{"formula": "Cu2O(100) with 5.6 bridging OH/nm² (model of native copper oxide)", "case": "reaction O-[C3H9Si]* + MoCl5 → O-MoCl4* + [C3H9Si]Cl at a full inhibitor layer of (dimethylamino)trimethylsilane (bound by SiMe3(NMe2) + H* → SiC3H9* + C2H7N; 2.8 per nm²), A = 1.43 nm² per cell", "xc": "HSE06-D3(BJ)//r2SCAN+rVV10", "remark": "not checked against measurements; its electronic state is in doubt", "reaction energy (from the separated reactants to the separated products) [eV]": -1.35}
{"formula": "amorphous InGaZnO4 of low density (5.24 g/cm³)", "case": "O atom (bonded to 2 In and 1 Zn; 3.64 Å from the defect) at interstitial H (charge -1; as a hydroxyl; nearest metals Ga at 2.4 Å, Zn at 2.5 Å, Ga at 3.1 Å, Ga at 3.6 Å and Zn at 3.6 Å)", "xc": "r²SCAN", "remark": "such values missed their lab check; a learned potential made the glass; it may ionize in a larger cell; metals trap two of the electrons, and in HSE06 such forms are almost never as stable as charge +1; includes a lasting rearrangement of the glass", "quadrupole coupling C_Q of ¹⁷O [MHz]": 4.66, "field-gradient asymmetry η": 0.70}
{"formula": "α-cristobalite SiO2(101) surface with 4.9 Si-CH3 groups per nm²", "case": "N atom (in C2H6N; bonded to 2 C, and to Si of the surface) of reacted Sn(NMe2)4 (split into C7H21N3Sn (with CH3 from the slab, with no bond to the surface) and C2H6N (on Si)), adsorbate coverage of 0.61 per nm²", "xc": "HSE06 ΔSCF on r2SCAN+rVV10 geometries", "remark": "its lab check passed, but had no case like this; other products may be lower", "core-level N 1s binding energy (from the vacuum level of the adsorbate-free surface, calibrated to one measured line) [eV]": 403.15}
{"formula": "breakdown of CCHCHC already adsorbed on ruthenium (0001) into CHCHC* and adsorbed C", "xc": "harmonic transition-state theory on RPBE//rev-vdW-DF2", "log10 of the forward rate constant in s⁻¹ (200 °C)": -1.0, "log10 of the forward rate constant in s⁻¹ (300 °C)": 1.5, "log10 of the forward rate constant in s⁻¹ (400 °C)": 3.2, "log10 of the backward rate constant in s⁻¹ (300 °C, per site at unit coverages)": 4.0}
{"formula": "bare TiN(100)", "case": "reaction RuO4 → RuO3* + O* at a full inhibitor layer of butanethiol (bound by BuSH → C4H9S* + ½ H2; 5.6 per nm²), less one molecule per cell,, 1.78 nm² cell", "xc": "optB88-vdW//r2SCAN+rVV10", "remark": "not checked against measurements; its electronic state is in doubt; the inhibitors move aside, over an unknown barrier; the reference layer relaxed to a lower form; the top may be a constrained point on the way into the layer", "transition-state energy (relative to the separated reactants) [eV]": -0.37, "shift of the transition-state energy by the inhibitor (inhibited less uninhibited surface, each at its best site) [eV]": 5.70}
{"formula": "bare (101) surface of anatase TiO2", "case": "ordered monolayer of the alcohol C4H10O (R-OH → RO* + H*, R = butyl, H* on a surface anion)", "xc": "r2SCAN+rVV10 on rev-vdW-DF2 geometries", "remark": "this kind of calculation missed its lab check; at one density or more, protons moved, so the layer isn't quite the equation's product", "packing density with the lowest energy per molecule (out of 2.58, 3.45 and 5.17) [molecules/nm²]": 2.58}
{"formula": "bare (0001) face of beta-Si3N4", "case": "C atom (in C2H5Zn; bonded to 3 H and C) of reacted ZnEt2 (split into C2H5Zn (on N and Si) and C2H5 (on Si)), adsorbate coverage of 0.67 per nm²", "xc": "r2SCAN ΔSCF on r2SCAN+rVV10 geometries", "remark": "not checked against measurements; the surface is metastable, as it has a lower form; other products may be lower", "core-level C 1s binding-energy shift (relative to C bonded to 3 H and C in gaseous ZnEt2) [eV]": -0.09, "initial-state part of the C 1s shift (relative to C bonded to 3 H and C in gaseous ZnEt2) [eV]": 1.13, "final-state (screening) part of the C 1s shift (relative to C bonded to 3 H and C in gaseous ZnEt2) [eV]": -1.22}
{"formula": "gaseous RuO2F⁻", "case": "singlet, anion of: fluorodioxoruthenium", "xc": "ωB97M-V//ωB97X-D3(BJ)", "electronic energy of the triplet relative to the singlet [eV]": 0.28}
{"formula": "amorphous Al2O3 with 7.2 OH per nm²", "case": "I atom (bonded to Ti) of intact adsorbed TiI4, coverage 0.90 per nm²", "xc": "r2SCAN on r2SCAN+rVV10 geometries", "remark": "one small patch, and a learned potential made the glass; the surface is metastable, as it has a lower form; partly dissociated, with a bond stretched by over 18%; a bond of the surface opens", "Bader charge of I (ground state) [e]": -0.48, "Bader charge of I (with the core hole, counting its charge) [e]": 0.10, "adsorbate's gain of Bader electrons with the core hole (which overstates the charge transfer)": 0.21}
{"formula": "pristine (001) facet of monoclinic-phase HfO2", "case": "ordered monolayer of the carboxylic acid C9H18O2 (R-COOH → RCOO* + H*, R = octyl, H* on a surface anion), packing density 2.53 molecules/nm², 2 per supercell", "xc": "rev-vdW-DF2", "remark": "not checked against measurements; includes a rearrangement of the surface", "reaction energy per molecule (from the uncoated surface and the gas, negative if favourable) [eV]": -3.22, "reaction energy per area (from the uncoated surface and the gas, negative if favourable) [eV/nm²]": -8.1}
{"formula": "second intermediate in the aqueous cleavage of the Si-N bond of Si(OH)3-NHSiH3 (a cluster model of silicon nitride) by F⁻", "case": "3 further explicit waters, etchant at 1 mol/L, associative path; at this point: adduct", "xc": "ωB97M-V/SMD//B3LYP-D4", "Si-N Wiberg bond order (bond to the leaving group)": 0.38, "intrinsic atomic orbital charge on the central Si [e]": 1.89, "intrinsic atomic orbital charge on the leaving N [e]": -0.96, "Si-F Wiberg bond order (new bond)": 0.50}
{"formula": "C", "sg": "Fd-3m", "case": "interstitial Cu", "xc": "r²SCAN", "Bader charge of the Cu atom (defect charge +1) [e]": 0.83, "Bader charge of the Cu atom (defect charge 0) [e]": 0.79, "Bader charge of the Cu atom (defect charge -2) [e]": 0.64}
{"formula": "acidic Ga–P hydrolysis (cluster: Ga(OH)2(H2O)-PH2, model for: GaP, etchant: aq. H3O⁺)", "case": "3 extra explicit H2O, [etchant] = 1 M, hydrolysis pathway", "xc": "ωB97M-V/C-PCM//B3LYP-D4", "remark": "this method missed its lab check; the change with temperature is unreliable; the metal has fewer neighbors than in many solids, so may react far more easily than its film; the metal may hold too few waters; ωB97M-V's barriers on metals are below measured ones", "log10 of the Eyring rate per bond in s⁻¹ (80 °C, 1 mol/L of etchant)": 3.1, "log10 of the Eyring rate per bond in s⁻¹ (160 °C, 1 mol/L of etchant)": 4.1}
{"formula": "fcc Ir(110) under a thin melt-quenched TiN layer", "case": "layer of 45 atoms per nm², mean of 2 samples, 125 Å² surface cell", "xc": "r²SCAN", "remark": "not checked against measurements; a learned potential made the layer; so thin a layer can crystallize, which makes the result depend on the cell", "fraction of reflected electrons that keep their in-plane wavevector": 0.53, "fraction of electrons reflected into another band": 0.37}
{"formula": "gaseous LaCl3(PH3)", "xc": "PBE0-D3(BJ)", "La-Cl distance (centre to ligand) [Å]": 2.594, "La-P distance (centre to ligand) [Å]": 3.083, "intrinsic atomic orbital charge on the central La [e]": 1.05, "Bader charge on the central La [e]": 2.06}
{"formula": "reaction SiI* + H* → HI* + Si* on Si-terminated ZrSi2(021) (axes c < a < b)", "xc": "RPBE//rev-vdW-DF2", "remark": "a lower path, on which other bonds change too, may exist; only an estimate, as no saddle converged", "activation barrier from the separately adsorbed reactants [eV]": 1.62}
{"formula": "clean Rh(111) surface", "case": "surface Rh atom (bonded to 9 Rh, and to Cl of the adsorbate; level with the adsorbate-free surface's top heavy atom; one of 6 alike) beside reacted Si2Cl6 (split into 2 × Cl2Si (on Rh) and 2 × Cl (on Rh)), adsorbate coverage of 1.01 per nm²", "xc": "RPBE ΔSCF on r2SCAN+rVV10 geometries", "remark": "its lab check passed, but had no case like this; other products may be lower", "core-level Rh 3d5/2 binding energy (from the Fermi level, calibrated to one measured line) [eV]": 306.86, "core-level Rh 3d5/2 binding-energy shift (relative to the substrate's own line) [eV]": -0.36}
{"formula": "N dopant at the O site of amorphous In-Ga-O with cation ratio In:Ga = 2:1", "case": "O site originally coordinated by Ga (1.83 Å) and two In (2.11 and 2.19 Å)", "xc": "DD-PBE0", "remark": "a learned potential made the glass; not checked against measurements, and a related check on crystals missed; a single hole may be bound too weakly; one site in one model", "effective correlation energy U [eV]": 0.59}
{"formula": "fully strained (unrelaxed in-plane) epitaxial Cu layer on Pd(110)", "xc": "r2SCAN+rVV10", "remark": "this method missed its lab check on wetting; the program warned about an electronic state; the slab's magnetism may be an artefact; two layers have merged into one denser, buckled layer", "energy per atom to add monolayer 3 from the unstrained bulk metal [eV]": -0.13}
{"formula": "clean Mo(110) surface", "case": "surface Mo atom (bonded to 10 Mo, and to C of the adsorbate; level with the adsorbate-free surface's top heavy atom; one of 2 alike) beside the adsorbed product of the step ZnEt2 → ZnEt* + Et*, adsorbate coverage of 0.89 per nm²", "xc": "r2SCAN ΔSCF on r2SCAN+rVV10 geometries", "remark": "its lab check passed, but had no case like this; the product may have lower forms", "core-level Mo 3d5/2 binding energy (from the Fermi level, calibrated to one measured line) [eV]": 227.75, "core-level Mo 3d5/2 binding-energy shift (relative to the substrate's own line) [eV]": -0.15, "initial-state part of the Mo 3d5/2 shift (relative to the substrate's own line) [eV]": -0.01, "final-state (screening) part of the Mo 3d5/2 shift (relative to the substrate's own line) [eV]": -0.14}
{"formula": "hydrogen-covered silicon (110) surface", "case": "reaction SiCl2(g) + H* → SiHCl2* (insertion in a surface bond) at a surface Si atom, A = 1.25 nm² per surface cell", "xc": "rev-vdW-DF2//r2SCAN+rVV10", "remark": "not checked against measurements", "adsorption energy before reaction (negative if bound) [eV]": -0.49, "reaction energy (from the separated reactants to the product) [eV]": -1.61}
{"formula": "the gas-phase dissociative ionization e⁻ + HfF4(PMe3) → HfF4⁺ + PMe3 + 2 e⁻", "xc": "B2GP-PLYP-D3(BJ)//ωB97X-D3(BJ)", "remark": "not checked against measurements", "thermochemical threshold energy at 0 K [eV]": 15.28}
{"formula": "SiI4 on a tetragonal MoSi2(110) surface terminated by both Mo and Si atoms", "xc": "RPBE//rev-vdW-DF2", "remark": "the same calculation in rev-vdW-DF2 missed its lab check on binding energies", "harmonic free energy of adsorption at 10 Pa (200 °C) [eV]": -0.15, "harmonic free energy of adsorption at 10 Pa (300 °C) [eV]": 0.12, "harmonic free energy of adsorption at 10 Pa (400 °C) [eV]": 0.38}
{"formula": "the aqueous oxidation of the Si-Si bond of SiH2(OH)-SiH2F (a cluster model of silicon) by HO2⁻", "case": "3 further explicit waters, etchant at 1 mol/L, multistep oxidation", "xc": "r2SCAN-D4/SMD//B3LYP-D4", "remark": "this method missed its lab check", "Gibbs energy of the reactant complex relative to the separated reactants (25 °C) [kJ/mol]": -25.0, "Gibbs energy of the first transition state relative to the separated reactants (Si-O forms and 2 H transfers, 25 °C) [kJ/mol]": -15.7, "Gibbs energy of the intermediate relative to the separated reactants (with the bond whole, 25 °C) [kJ/mol]": -40.0, "Gibbs energy of the second transition state relative to the separated reactants (Si-O forms, Si-Si breaks, O-O breaks and 3 H transfers, 25 °C) [kJ/mol]": -40.8, "Gibbs energy of the product complex relative to the separated reactants (25 °C) [kJ/mol]": -589.3}
{"formula": "Hf2Si2O5N2 (amorphous)", "case": "reaction Si-O + H2O → Si-OH + H-O of one molecule with one Si-O bond, attack at Si bearing 3 O and 1 N, leaving O 2-fold coordinated by Si with a 132° bond angle, one 1.62 Å bond chosen for low TS and product energies", "xc": "rev-vdW-DF2 on r2SCAN+rVV10 geometries", "remark": "barely checked against measurements; a learned potential made the glass; other bonds change too; probably about 0.2 eV too low, to judge by coupled cluster on molecules; the search is unsure in glasses with a metal; includes a lasting rearrangement of the glass", "transition-state energy (relative to the free gas and the empty glass) [eV]": 0.37}
{"formula": "a single Au adatom on Au(111) under 3% of biaxial compression", "xc": "transition-state theory on PBEsol with r2SCAN+rVV10's prefactor", "remark": "not checked against measurements; only a scale, as the barrier is under 3 kT", "rate per path of hopping in the easiest direction (100 °C) [s⁻¹]": 8.4e+10, "rate per path of hopping in the easiest direction (250 °C) [s⁻¹]": 1.8e+11, "rate per path of hopping in the easiest direction (400 °C) [s⁻¹]": 2.8e+11}
{"formula": "Mg–Sb pair (neutral atoms, isolated)", "case": "Φ = V/VC, with VC the bare-nucleus Coulomb repulsion, lowest electronic state found", "xc": "scalar-relativistic r2SCAN", "remark": "not checked against measurements", "screening function (0.6 Å apart)": 0.0462, "screening function (0.7 Å apart)": 0.0336, "screening function (0.8 Å apart)": 0.0243, "screening function (0.9 Å apart)": 0.0170, "screening function (1 Å apart)": 0.0120, "screening function (1.1 Å apart)": 0.00860}
{"formula": "Pt", "sg": "Fm-3m", "case": "free-standing 2.94 nm thick (100) film, 15 atomic layers, 300 K, current along [011]", "xc": "r2SCAN on rescaled PBEsol geometries", "remark": "not checked against measurements", "ballistic conductance per width [G₀/nm]": 62.6, "ballistic conductance per cross-sectional area [×10¹⁵ S/m²]": 1.64, "ratio to the bulk's ballistic conductance per area": 0.807, "ratio to the bulk's conductivity (at the same constant relaxation time)": 0.626}
{"formula": "HfZrO4", "sg": "Pc", "case": "interstitial H next to interstitial H, polar orthorhombic phase, Hf and Zr in alternate (001) planes, charge -1, spin 1/2, about C1 symmetry, nucleus: Zr with 7 O at 2.06 to 2.33 Å and 1 H at 2.22 Å, 3.71 Å from the atom with the most spin", "xc": "PBEsol on HSE06 geometries", "remark": "this charge is never the stable one", "net spin on the atom (in its Voronoi cell) [electrons]": 0.144}
{"formula": "van der Waals stack of two oppositely oriented SnS2 monolayers in the AbC AcB arrangement", "case": "biaxial strain of +2%, stacking sequence read from the bottom up, capital letters denote anions", "xc": "optB86b-vdW", "remark": "not checked against measurements; sensitive to the choice of valence shells", "interlayer spacing between the facing atomic planes [Å]": 2.892}
{"formula": "cubic Laves phase Al2La", "sg": "Fd-3m", "xc": "RPBE", "remark": "not checked against measurements", "ballistic conductance per area (across the (001) plane) [×10¹⁵ S/m²]": 0.463, "ballistic conductance per area (across the (110) plane) [×10¹⁵ S/m²]": 0.454, "ballistic conductance per area (across the (111) plane) [×10¹⁵ S/m²]": 0.462, "ballistic conductance per area (mean over all planes) [×10¹⁵ S/m²]": 0.461}
{"formula": "amorphous Ta2O5 with 4.7 OH/nm²", "case": "reaction SiMe2(NMe2)2 → SiMe2(NMe2)* + NMe2* (SiMe2(NMe2)2 = bis(dimethylamino)dimethylsilane), at a gas pressure of 10 Pa, in a 1.27 nm² simulation cell", "xc": "transition-state theory on ωB97M-V//r2SCAN+rVV10", "remark": "r2SCAN+rVV10 missed its lab check on sticking probabilities; one patch of a glass that a learned potential made; the product can fall back, so it assumes a further step that takes 1 s; the slab has a lower form; with estimated vibrations", "log10 of the net rate per site in s⁻¹, ignoring competing reactions (150 °C)": 2.0, "log10 of the net rate per site in s⁻¹, ignoring competing reactions (250 °C)": -0.8, "log10 of the net rate per site in s⁻¹, ignoring competing reactions (350 °C)": -3.1, "log10 of the net rate per site in s⁻¹, ignoring competing reactions (450 °C)": -4.7}